DFT results

compound & symmetry & theory & result \\
\hline
tetragonal Tl2CuCoCl6 & I4/m & r²SCAN+U+rVV10 & calculated smallest direct band-gap energy E$_g$,dir 0.86 eV \\
SbBO$_3$ & P2$_1$/c, monoclinic & HSE06 hybrid DFT & calculated smallest direct band-gap energy E$_g$,dir 5.26 eV \\
Ag$_2$KBr$_3$ & Immm, orthorhombic & HSE06 hybrid DFT & calculated smallest direct band-gap energy E$_g$,dir 3.29 eV \\
orthorhombic ScCdBa2Te4I & Cmc2_1 & r2SCAN meta-GGA & calculated smallest direct band-gap energy E$_g$,dir 1.27 eV \\
CsYS$_2$O$_8$ & P$\bar{3}$, trigonal & HSE06 hybrid DFT & calculated smallest direct band-gap energy E$_g$,dir 7.46 eV; theoretical density 3.08 g/cc; formation energy with respect to competing phases -30 meV/atom \\
InTeF$_7$ & P1, triclinic & r²SCAN+rVV10 & calculated smallest direct band-gap energy E$_g$,dir 4.54 eV \\
VLi$_3$S$_4$ & P$\bar{4}$3m, cubic & HSE06 hybrid DFT & calculated smallest direct band-gap energy E$_g$,dir 3.26 eV \\
Mg2PtO4 & Imma & HSE06 hybrid DFT & calculated smallest direct band-gap energy E$_g$,dir 2.92 eV \\